First-principles data

PBEsol on HSE06 geometries predicts that Cu on Hf's site in monoclinic HfO2 in P21/c (charge +1, spin 1, about C1 symmetry, nucleus: Cu with 4 O at 1.80 to 1.84 Å, part of the defect, 1.84 Å from the atom with the most spin) (remark: a lower, rearranged state exists; the ground state is unsure) has a net spin on the atom (in its Voronoi cell) of 0.049 electrons.

r2SCAN meta-GGA predicts that an O atom (neighbours Ga at 1.83 Å (which has 3 O), Zn at 1.93 Å (4 O), Zn at 1.99 Å (5 O); 2.6 Å from the defect) at an O vacancy holding one H (charge -1; as H on metal; the missing O was bonded to 2 In and 1 Ga; nearest metals In at 1.9 Å, Ga at 2.1 Å, In at 2.3 Å, Zn at 2.7 Å and Zn at 3.2 Å) in amorphous In-Ga-Zn oxide (In:Ga:Zn = 2:1:1) (remark: not checked against measurements; a learned potential made the glass; it may ionize in a larger cell; metals trap two of the electrons, and in HSE06 such forms are almost never as stable as charge +1; without the cell's charged background, about 0.2 eV higher per unit of positive charge; with the core hole its sign may differ) has an initial-state O 1s binding-energy shift (relative to its element's mean in the defect-free film) of -0.35 eV and an initial-state O 1s binding-energy shift (relative to the same atom without the defect) of -0.32 eV.

r2SCAN with HSE06 band edges gives an interstitial arsenic atom (Asᵢ) in sphalerite zinc selenide (with the pure elements as reservoirs) (remark: a lower state may be missing; not checked against measurements) a formation energy with Fermi level in mid gap of 3.52 eV and a most stable charge with Fermi level in mid gap of 1 e.

r2SCAN+rVV10 predicts that the reaction Al-N + H2 → Al-H + H-N of one molecule with one Al-N bond in AlN (amorphous) (at one 1.97 Å bond picked as typical, with the attacked Al bonded to 4 N, and the leaving N to 4 Al at angles of 89°, 107° and 112° to the bond, at the transition state) (remark: a learned potential made the glass; other bonds change too; leaves out any barrier to the bond's final parting) has an imaginary wavenumber with the rest of the glass held still of 168 cm-1, a distance from the attacked Al to the leaving N of 2.02 Å, a distance from the attacked Al to the molecule's attacking H of 2.69 Å, a distance from the molecule's attacking H to the transferred H of 1.06 Å and a distance from the leaving N to the transferred H of 1.17 Å.

HSE06 hybrid DFT gives a native oxygen interstitial (Oᵢ) in IGZO (InGaZnO₄) in P2/m, No. 10 (Ga and Zn ordered in rows, charge -1, spin 1/2, about Cs symmetry, nucleus: In with 6 O at 2.12 to 2.24 Å, 5.96 Å from the atom with the most spin, mean of 2 alike) (remark: this charge is never the stable one; the state is in doubt) a quadrupole coupling eQVzz/h of ¹¹⁵In of 184 MHz, a field-gradient asymmetry η of 0.33 and a net spin on the atom (in its Voronoi cell) of 0.000 electrons.

transition-state theory on optB88-vdW//r2SCAN+rVV10 predicts that SiH2Cl2 adsorbed on H-terminated Ge(100)-(2×1), one H per surface dimer atom (1.28 nm² cell, gas at 10 Pa) (remark: not checked against measurements) has a log10 of the equilibrium fractional coverage by the intact molecule, ignoring reactions (250 °C) of -8.8.

r2SCAN+rVV10 predicts that monoclinic (P21/c) ZrO2 with S on 3.12% of the anion sites (stress-free, Zr32O62S2 cell) (remark: not checked against measurements) has a Hill bulk modulus of 173 GPa and a Hill shear modulus of 93 GPa.

r2SCAN ΔSCF on r2SCAN+rVV10 geometries gives a C atom (bonded to 3 H and N; C-N 1.41 Å; one of 2 alike) of intact adsorbed SiMe2(NMe2)2 on Ru(0001) with a quarter monolayer of atomic oxygen adsorbed at hcp hollows in a (2×2) arrangement (coverage 0.99 per nm²) (remark: not checked against measurements) a core-level C 1s binding-energy shift (relative to C bonded to 3 H and N in gaseous SiMe2(NMe2)2, after adding the adsorbate-free surface's work function) of -0.67 eV, an initial-state part of the C 1s shift (relative to C bonded to 3 H and N in gaseous SiMe2(NMe2)2, after adding the adsorbate-free surface's work function) of 1.97 eV and a final-state (screening) part of the C 1s shift (relative to C bonded to 3 H and N in gaseous SiMe2(NMe2)2, after adding the adsorbate-free surface's work function) of -2.64 eV.

PBE0-D3(BJ) predicts that the gas-phase reaction ZnCl(NEtMe) → ZnHCl + MeN=CHMe has a magnitude of the transition state's imaginary frequency of 746 cm-1, a C-H distance in the transition state (breaking bond) of 1.611 Å, a Zn-N distance in the transition state (breaking bond) of 2.002 Å and a Zn-H distance in the transition state (forming bond) of 1.693 Å.

transition-state theory on rev-vdW-DF2//r2SCAN+rVV10 gives the reaction SiH2Cl2(g) → SiH2Cl* + Cl* (dissociative adsorption; SiH2Cl goes to the C atom and Cl to the Si atom) at the two atoms of one dimer (bare Si and bare C) on Si(001)-(2×1) with all other surface sites capped by H (2.36 nm² cell) (remark: r2SCAN+rVV10 missed its lab check on barriers) a log10 of the rate of crossing the barrier in s⁻¹ (from the gas at 1 Torr, per free site, 400 °C) of 3.2, a log10 of the rate of crossing the barrier in s⁻¹ (from the gas at 1 Torr, per free site, 600 °C) of 2.8, a log10 of the rate of crossing the barrier in s⁻¹ (from the gas at 1 Torr, per free site, 800 °C) of 2.7, a log10 of the rate of crossing the barrier in s⁻¹ (from the gas at 1 Torr, per free site, 1000 °C) of 2.6, a log10 of the rate constant of crossing the barrier in s⁻¹ (from the adsorbed state, 400 °C) of 11.3 and a log10 of the rate constant of crossing the barrier in s⁻¹ (from the adsorbed state, 600 °C) of 11.5.

r2SCAN-D4/SMD//B3LYP-D4 gives the aqueous cleavage of the Si-B bond of SiH2(OH)-BH3⁻ (a cluster model of boron-doped silicon) by water (3 further explicit waters, in pure water, an alternative to the lowest path found, direct path with no adduct) (remark: this method missed its lab check) a Gibbs energy barrier at 25 °C (largest rise from the reactants or any minimum reached first) of 117.5 kJ/mol.

rev-vdW-DF2 gives an adlayer of IrCp on Ir(111) (1.61 nm² cell) (remark: at best metastable in rev-vdW-DF2; a forced packing, past saturation; lies above a mixture of thinner and denser layers in rev-vdW-DF2) a work function (5.0 per nm²) of 3.95 eV and a mean Bader charge per adsorbate (5.0 per nm²) of 0.03 e.

r2SCAN-D4//ωB97X-D3(BJ) gives the gas-phase dissociative ionization e⁻ + RhMe(CO)4 → Rh(CO)4⁺ + CH3 + 2 e⁻ (remark: not checked against measurements) a thermochemical threshold energy at 0 K of 8.81 eV.

optB88-vdW//PBE0-D3(BJ) predicts that the gas-phase reaction cyclo[CH2CH2CH2CH2CH2CH2CHCH] → cyclo[CH2CH2CH2CH2CHCHCHCH] + H2 (remark: not checked against measurements) has a reaction enthalpy at 298 K of 72.8 kJ/mol.

scalar-relativistic CCSD(T) gives an isolated pair of neutral H and Cr atoms (lowest electronic state found, relative to the separate atoms) (remark: not checked against measurements) an interaction energy (0.8 Å apart) of 12.89 eV, an interaction energy (0.9 Å apart) of 7.353 eV, an interaction energy (1 Å apart) of 3.737 eV, an interaction energy (1.1 Å apart) of 1.350 eV, an interaction energy (1.2 Å apart) of -0.207 eV and an interaction energy (1.3 Å apart) of -1.186 eV.

ωB97M-V//ωB97X-D3(BJ) gives gaseous RhOF (name: fluorooxorhodium) a Rh 4d share of the extra electron's orbital in the relaxed anion of 41 %, a Rh 5s share of the extra electron's orbital in the relaxed anion of 39 %, a O 2p share of the extra electron's orbital in the relaxed anion of 15 % and a root-mean-square radius of the extra electron's orbital in the relaxed anion of 1.5 Å.

r2SCAN+rVV10 gives the band of the Si-N stretch of NH2 bonded to Si (mixed with the motion of the slab's own bonds; 4 modes per cell) on Si(100)-(2×1) surface made up of H–Si–Si–NH₂ dimers with all NH₂ groups on one side of the row (1.2 nm² cell) a harmonic wavenumber (intensity-weighted mean) of 816 cm-1 and a harmonic wavenumber with D in place of H of 775 cm-1.

CCSD(T)//ωB97X-D3(BJ) predicts that the process SeBr(g) + e⁻ → Se(g) + Br⁺(g) + 2e⁻ (remark: not checked against measurements) has a thermochemical threshold energy at 0 K of 13.88 eV.

r2SCAN+rVV10 predicts that layered hexagonal (held flat) GaN with Sc on 16.7% of the cation sites (clamped to the wurtzite phase's (0001) plane at -1% biaxial strain, one quasi-random Ga40Sc8N48 cell) (remark: not checked against measurements) has an energy relative to the wurtzite film of 506.9 meV per formula unit.

HISS predicts that an O vacancy near the interface of amorphous SiO2 on amorphous InGaZnO4 (3.3 Å into the amorphous InGaZnO4 from interface 1, at a site bonded to 1 Ga + 1 In + 2 Zn) (remark: one site in one model; a metastable level in HSE06; the glass itself may hold the carrier; includes a wider rearrangement of the stack; the same calculation in HSE06 missed its lab check) has a transition level above valence band of amorphous InGaZnO4 (+1/0) of 3.16 eV.

r2SCAN+rVV10 gives one Bi atom on free-standing monolayer h-BN with a four-atom hole (one N and its three neighbours) whose 6 rim atoms are replaced by O (at the transition state for passing through) a deformation energy of the sheet of 0.25 eV.

r2SCAN+rVV10 predicts that the MoO₂Cl₂ adsorption complex on an isolated two-dimensional WSe₂ single layer (coverage 0.66 per nm², intact) (remark: not checked against measurements) has an adsorption energy (negative if bound) of -0.43 eV.

ωB97X-D3(BJ) gives gaseous CFClI⁺ (singlet, cation of: chlorofluoroiodomethyl radical) a C-F distance of 1.272 Å, a C-Cl distance of 1.633 Å, a C-I distance of 1.995 Å, a Cl-C-F angle of 116 degrees, a Cl-C-I angle of 125 degrees and a F-C-I angle of 119 degrees.

r2SCAN meta-GGA predicts that interstitial Cu in Ta3N5 in Cmcm (remark: the spin is unsure; a lower state may be missing) has a unpaired electrons (charge +3) of 0.0, a unpaired electrons (charge +2) of 1, a unpaired electrons (charge +1) of 0.0 and a local moment on the Cu atom (charge +2, in its PAW sphere) of 0.37 μB.

r2SCAN meta-GGA predicts that hafnium at the indium position (Hf_In) in wurtzite indium nitride has a distance from the Hf atom to its nearest neighbour, N (charge +1) of 2.07 Å and a displacement of the Hf atom from the lattice site (charge +1) of 0.02 Å.

scalar-relativistic ωB97M-V predicts that the Ba–W pair (neutral atoms, isolated) (lowest electronic state found, relative to the separate atoms) (remark: not checked against measurements; lacks spin-orbit coupling, which matters here) has an interaction energy (1.2 Å apart) of 134.2 eV, an interaction energy (1.3 Å apart) of 88.06 eV, an interaction energy (1.4 Å apart) of 57.77 eV, an interaction energy (1.5 Å apart) of 37.33 eV, an interaction energy (1.6 Å apart) of 23.70 eV and an interaction energy (1.8 Å apart) of 8.875 eV.

r2SCAN+rVV10 gives layered hexagonal (held flat) GaN (stress-free) an effective coordination number of Ga of 3.4, a mean bond length of Ga of 1.932 Å, an effective coordination number of N of 3.4 and a mean bond length of N of 1.932 Å.

r2SCAN-D4/SMD//B3LYP-D4 predicts that the aqueous cleavage of the Si-N bond of Si(NH2)F2-NH2 (a cluster model of silicon nitride) by H3PO4 (3 further explicit waters, etchant at 1 mol/L, associative path) (remark: this method missed its lab check) has a Gibbs energy of the reactant complex relative to the separated reactants (25 °C) of 11.1 kJ/mol, a Gibbs energy of the first transition state relative to the separated reactants (Si-O forms and H transfer, 25 °C) of 12.5 kJ/mol, a Gibbs energy of the first intermediate relative to the separated reactants (adduct, 25 °C) of 12.5 kJ/mol, a Gibbs energy of the second intermediate relative to the separated reactants (adduct, 25 °C) of -40.3 kJ/mol, a Gibbs energy of the third intermediate relative to the separated reactants (adduct, 25 °C) of -43.0 kJ/mol and a Gibbs energy of the third transition state relative to the separated reactants (H transfer, 25 °C) of -33.6 kJ/mol.

ωB97X-D3(BJ) gives the gas-phase addition WOCl4 + HCl → W(OH)Cl5 a Hirshfeld charge on the W in the product of 0.63 e.

r2SCAN+rVV10 gives the band of the symmetric Si-C stretch of CH3 bonded to Si (mixed with the Si-N stretch of N bonded to two C and Si; one mode per cell) at the reacting site after the step O-H* + SiMe2(NMe2)2 → O-SiMe2(NMe2)* + HNMe2 on α-cristobalite SiO₂(101) with a single-silanol density of 4.9 nm⁻² (1.6 nm² cell) (remark: the product may have lower forms; less sure, as it couples to atoms that were held) a share of the named motion in the band of 26 %.

RPBE on rescaled r2SCAN geometries gives an unsupported nanowire of diameter 1.35 nm with its axis along [100], made of copper dialuminide (CuAl₂) in I4/mcm, No. 140 (60 atoms per repeat, as Al40Cu20) (remark: not checked against measurements; partly reconstructed from the ideal cut) an excess energy over the bulk crystal (0 K) of 0.326 eV/atom and an excess energy per nominal surface area (0 K) of 1.18 J/m².

r2SCAN meta-GGA gives the asymmetric 82° grain boundary (2 -1 -3)/(-3 1 -16) in Os2Al3-type Ru2Al3 a radius of the largest interstitial hole, to the nearest nucleus of 2.11 Å.